Calculated properties

Formula & Space group & Functional & Plasma frequency ωp [eV] & Root-mean-square Fermi velocity [×10⁵ m/s] & Electrical resistivity times electron MFP [×10⁻¹⁶ Ω m²] & Minimum unscreened plasma frequency [eV] & Maximum plasma frequency [eV] & ρ × λ (best axis) [×10⁻¹⁶ Ω m²] \\
\hline
ZrIn5 & Cm, #8 & r²SCAN & 5.00 & 7.04 & 15.2 & 4.42 & 5.61 & 13.5 \\
BaZnSi & P6_3/mmc, #194 & r²SCAN & 1.69 & 3.58 & 69.5 & 0.99 & 1.95 & 56.5 \\